Computed values

Si0.5Ge0.5(100)-(2×1), with one Cl on each dimer atom versus amorphous SiO2 with 4.1 OH per nm², initial uptake of AsH3 with no inhibitor, precursor partial pressure 10 Pa by transition-state theory on ωB97M-V//r2SCAN+rVV10 (no better than guessing on published processes) (remark: r2SCAN+rVV10 missed its lab check on sticking probabilities; first steps on ideal surfaces, not a film's selectivity; one patch of a glass that a learned potential made; the limits are for a further step that takes 1 s or no time; the slab has a lower form; this approach missed its lab check on selectivity) -> lower limit of log10 of the uptake-rate selectivity for Cl-terminated SiGe over SiO2 at 400 °C 7.1, lower limit of log10 of the uptake-rate selectivity for Cl-terminated SiGe over SiO2 at 500 °C 6.2, lower limit of log10 of the uptake-rate selectivity for Cl-terminated SiGe over SiO2 at 600 °C 5.4, upper bound on log₁₀[r_uptake(Cl-terminated SiGe)/r_uptake(SiO2)] at T = 400 °C 10.4, upper bound on log₁₀[r_uptake(Cl-terminated SiGe)/r_uptake(SiO2)] at T = 500 °C 9.0, upper bound on log₁₀[r_uptake(Cl-terminated SiGe)/r_uptake(SiO2)] at T = 600 °C 8.0